With PBEsol on r2SCAN geometries, we obtain for interstitial Ga in VN (P-6m2) (remark: not checked against measurements) a solution energy (against bulk Ga) of 10.74 eV.
With PBEsol on HSE06 geometries, we obtain for the (Zr_Al–N_i) defect complex in w-aluminum nitride (charge +1, spin 1/2, about C1 symmetry, nucleus: N with 1 N at 1.34 Å, 2 Al at 1.87 to 1.91 Å and 1 Zr at 2.16 Å, part of the defect, 1.34 Å from the atom with the most spin) (remark: the sign means little, as η is near 1) a quadrupole coupling eQVzz/h of ¹⁴N of -2.83 MHz.
Calculations on Pt_Si in rhodium silicide (RhSi) (No. 62) with optB86b-vdW on r2SCAN geometries (remark: not checked against measurements) yield a solution energy (against bulk Pt and bulk Si) of 2.90 eV.
With rev-vdW-DF2, we obtain for the elementary step *HCOOH → *CHOH + *O on Rh(111) in the presence of 1.9 adsorbed MeCp per nm² (slab area 1.57 × 10⁻¹⁴ cm² per cell) a O-C distance in the transition state (breaking bond) of 2.04 Å, a magnitude of the transition state's imaginary frequency (rigid slab) of 380 cm-1, a net Bader charge on the adsorbate in the transition state of -0.65 e and a zero-point correction to the forward barrier of -0.03 eV.
Calculations on C migration at Ti(0001) (toward the bulk) (1.9 carbon atoms nm⁻², surface to subsurface (depth ≤ 2.15 Å), most stable site in each region) with rev-vdW-DF2 + harmonic transition-state theory (remark: this method missed its lab check; magnetic, but relaxed without spin) yield a log10 of the rate constant in s⁻¹ (200 °C) of 11.5, a log10 of the rate constant in s⁻¹ (300 °C) of 11.8 and a log10 of the rate constant in s⁻¹ (400 °C) of 12.0.
With DFT-PBEsol, we obtain for the band of the bend of OH bonded to two Hf (the 2nd highest in wavenumber of 4 such; one mode per cell) at the reacting site before the step O-H* + O-MoO2Cl* → (O)2MoO2* + HCl (earlier: MoO2Cl2 binds at O-H and loses Cl as HCl) on hydroxylated m-HfO2(-111) with 2.3 terminal and 2.3 bridging OH groups per nm² (computational cell 1.3 nm² in area) (remark: such values missed their lab check in r2SCAN+rVV10; other bonds also changed, which the equation doesn't show) a harmonic wavenumber of 887 cm-1.
Calculations on the aqueous cleavage of the Ge-O bond of Ge(OGeH3)2(OH)-OGeH3 (a cluster model of GeO2) by HF with H3O⁺ (3 further explicit waters, etchant at 1 mol/L, its parts already together, associative path) with PBE0-D3(BJ)/SMD//B3LYP-D4 (remark: this method missed its lab check) yield a Gibbs energy of the reactant complex relative to the separated reactants (25 °C) of 5.3 kJ/mol, a Gibbs energy of the first transition state relative to the separated reactants (Ge-F forms and 2 H transfers, 25 °C) of 35.8 kJ/mol, a Gibbs energy of the intermediate relative to the separated reactants (adduct, 25 °C) of 7.5 kJ/mol, a Gibbs energy of the second transition state relative to the separated reactants (Ge-O breaks, 25 °C) of 24.1 kJ/mol and a Gibbs energy of the product complex relative to the separated reactants (25 °C) of 4.4 kJ/mol.
With r2SCAN+rVV10, we obtain for an O atom (bonded to C, and to Si of the surface; one of 3 alike) of intact adsorbed W(CO)6 on pristine (0001) facet of β-phase Si3N4 (adsorbate coverage of 0.67 per nm²) (remark: the surface is metastable, as it has a lower form) a bond length O-C of 1.39 Å, a bond length O-Si (to the surface) of 1.63 Å and a height above the adsorbate-free surface's top heavy atom of 0.8 Å.
Calculations on indium arsenide (InAs) (No. 216) (under (111)[1-10] shear, all other stress components relaxed) with RPBE (remark: not checked against measurements) yield an engineering shear strain at the peak stress of 33.3 %.
With r2SCAN+rVV10, we obtain for an anatase-based superlattice with TiO2 and HfO2 layers parallel to the (100) plane (2 and 1 cation planes in turn, stress-free, space group Imma, the ideal anatase cell's axes) (remark: not checked against measurements; functionals give different space groups) a lattice constant a of 3.841 Å, a lattice constant b of 3.873 Å, a lattice constant c of 9.853 Å and a volume per formula unit of 36.64 Å³.
With DFT-r2SCAN, we obtain for the Ta-decorated Σ7(321)/[-111] STGB in fcc-Cu (with 1.05 solute atoms per square nanometre) (remark: this method missed its lab check) a segregation energy from its most stable site in bulk Cu (negative if bound) (most stable site) of -0.78 eV.
With rev-vdW-DF2 on r2SCAN+rVV10 geometries, we obtain for one N2 molecule in SnO2 with an amorphous structure (lowest-energy site in one cell, centered 1.88 Å from the nearest atom of the pristine glass, shortest contact N–O 2.39 Å) (remark: not checked against measurements; a learned potential made the glass; for the intact gas, which may also react with the glass) a solution energy (from the free gas, negative if bound) of 2.34 eV.
Calculations on Hg on Si's site in 4H-SiC (P63mc) (4H polytype, charge 0, spin 1, on the hexagonal site of Si, about Cs symmetry, nucleus: C with 3 Si at 1.84 to 1.86 Å and 1 Hg at 2.19 Å, 3.54 Å from the atom with the most spin, mean of 2 alike) with r2SCAN on HSE06 geometries (remark: in a test radical the isotropic part was over 25% off the all-electron value) yield an isotropic ¹³C hyperfine coupling a of 27.9 MHz and an axial ¹³C hyperfine coupling b (A∥ = a + 2b) of 16.9 MHz.
Calculations on a Zn atom (bonded to 5 O; 2.32 Å from the defect) at interstitial H (charge +1; as a hydroxyl; nearest metals Zn at 2.3 Å, Zn at 2.4 Å, Ga at 2.4 Å, Ga at 2.5 Å and In at 3.0 Å) in amorphous indium gallium zinc oxide with an atomic ratio of In:Ga:Zn = 2:3:1 with DFT-r2SCAN (remark: not checked against measurements; a learned potential made the glass; without the cell's charged background, about 0.2 eV higher per unit of positive charge; with the core hole its sign may differ) yield an initial-state Zn 1s binding-energy shift (relative to its element's mean in the defect-free film) of 0.17 eV and an initial-state Zn 1s binding-energy shift (relative to the same atom without the defect) of 0.16 eV.
With DFT-r2SCAN, we obtain for a vanadium atom occupying an aluminum lattice site in ruthenium aluminide (RuAl) (No. 221) a Bader charge of V of 1.23 e, a magnetic moment of V of 0 μB, a relaxation volume of -0.1 Å³, a shortest V-Ru distance of 2.57 Å and a shortest V-Al distance of 2.99 Å.
With DFT-HSE06, we obtain for an O vacancy near the interface of monoclinic ZrO2(001) on amorphous SiO2 (0.8 Å into the monoclinic ZrO2 from interface 2, at a site bonded to 2 Zr) (remark: one site in one model) a net spin moment (charge state +2) of 0.00 μB and a shortest distance across the vacancy, Zr-Zr (charge state +2) of 4.18 Å.
With HSE06 on r2SCAN geometries, we obtain for a Ga atom (bonded to 5 O at 1.83 to 2.14 Å) in amorphous Ga-Zn oxide (Ga:Zn = 5:1) (defect-free, quenched sample 7) (remark: such values missed their lab check; a learned potential made the glass) a quadrupole coupling C_Q of ⁷¹Ga of -18.2 MHz.
Calculations on an O atom (bonded to 1 Ga and 2 Zn at 1.80 to 2.02 Å) in a-GaZnO (Ga:Zn = 2:1) (defect-free, melt-quenched sample 4) with DFT-r2SCAN (remark: such values missed their lab check; a learned potential made the glass; the sign means little, as η is near 1) yield a quadrupole coupling C_Q of ¹⁷O of -3.17 MHz and a field-gradient asymmetry η of 0.92.
With HISS, we obtain for Sb on Zr's site in monoclinic ZrO2 (P21/c) (net spin 1 μB at charge 0 and 0 μB at charge -1) (remark: one charge is never the lowest (negative U); such values missed their lab check) a vertical emission energy if radiative (electron capture at charge 0) of 1.43 eV and a vertical photoionization energy (electron release from charge -1) of 4.04 eV.
Calculations on an O atom (neighbours In at 2.10 Å (which has 5 O), In at 2.20 Å (5 O), In at 2.22 Å (6 O), In at 2.23 Å (6 O)) in glassy In2O3 (no defects, quench #7, broadening = 1 eV, energy calibrated to expt. ZnO peak) with LAK with a full core hole on r2SCAN geometries (remark: not checked against measurements; a learned potential made the glass) yield a peak cross-section of the O K-edge absorption (1st of 4 peaks) of 0.85 Mb, a peak cross-section of the O K-edge absorption (2nd of 4 peaks) of 0.95 Mb, a peak cross-section of the O K-edge absorption (3rd of 4 peaks) of 0.47 Mb and a peak cross-section of the O K-edge absorption (4th of 4 peaks) of 0.38 Mb.
With PBE0-D3(BJ)/SMD//B3LYP-D4 with 12 explicit outer waters, we obtain for the aqueous equilibrium [Zr(OH)4(H2O)2] + C6H5NO2 ⇌ [Zr(C6H4NO2)(OH)3(H2O)] + 2 H2O (ligand, in any protonation state: picolinate) (remark: not checked against measurements, and ωB97M-V/SMD's mean absolute error on binding constants is 2.5 log units) a log10 of the equilibrium constant at 25 °C of 8.1.
With transition-state theory with Eckart tunneling on ωB97M-V//ωB97X-D3(BJ), we obtain for the homogeneous gas reaction SiH3N(CH3)2 + CF3 → SiH2N(CH3)2 + CHF3 (abstraction route) a log10 of the rate constant in cm³ molecule⁻¹ s⁻¹ (100 °C, high-pressure limit) of -15.4, a log10 of the rate constant in cm³ molecule⁻¹ s⁻¹ (200 °C, high-pressure limit) of -15.1, a log10 of the rate constant in cm³ molecule⁻¹ s⁻¹ (300 °C, high-pressure limit) of -14.9 and a log10 of the rate constant in cm³ molecule⁻¹ s⁻¹ (400 °C, high-pressure limit) of -14.7.
With r2SCAN+rVV10, we obtain for Hf0.5Zr0.5O2 in the antipolar orthorhombic phase, space group Pbca (No. 61) (Hf16Zr16O64 SQS supercell, one configuration, matched to the polar phase's (011) plane at -1% biaxial strain, own lowest-energy orientation) a volume per cation site of 32.98 Å³ and a mean in-plane stress (positive if tensile) of -3.3 GPa.
With DFT-r2SCAN, we obtain for O_N in disilicon dinitride oxide (Si2N2O) (No. 36) (N↑ − N↓ equivalent to 0 μB at q = +1 and 1 μB at q = 0) (remark: one charge is never the lowest (negative U); one vibration describes it poorly; from an extrapolated curve; such values missed their lab check) a Huang Rhys factor (charge 0, from the geometry of charge +1) of 66.